- U3WN8 [Pm-3m]: TM (remark: doubtful: the cell and its end members may not have kept one structure) alloy formation enthalpy from the Fm-3m parent compounds UN2 and WN2 60.32 meV per atom
- Ta3Nb4 [I4/mmm], (110) surface, 11.6 Å film: HSE06 (remark: doubtful: it includes the strain energy of another functional's geometry) specific surface energy 2.4 J/m^2
- Sn4HfSSe9, Al_{Sn} (site 2 of 4) in a sheet, 25% Al: LDA calculated HOMO-LUMO energy gap ΔEHL 0.000 eV
- monoclinic ordered AlTa0.5Nb0.5O4 [Cm, #8], neutral V_{Al} (site 1 of 2), 36-atom cell, from the pure elements: HSE06 formation enthalpy 13.9 eV
- CaPtAl [Pbcm], (010) surface, 11.3 Å film: rev-vdW-DF2 (remark: doubtful: it includes the strain energy of another functional's geometry) specific surface energy 1.5 J/m^2
- MgZnSe2 [Pna21]: PBEsol (remark: without LO-TO splitting) ω_max(Γ) 292 1/cm
- tetragonal HfAuN (hafnium gold nitride) [I4/mmm, #139], (100) surface, 3.9 Å film: r2SCAN VBM depth below vacuum 5.0 eV
- monoclinic Ca2RuAg3O6 (calcium ruthenium silver oxide) [C2/m, #12], Hg_{Ag} (3-fold site), 1 in 9: r²SCAN+D3(BJ) (remark: not the ground state) total spin moment ms of the cell 8 μB, highest spin moment of any atom 1.739 μB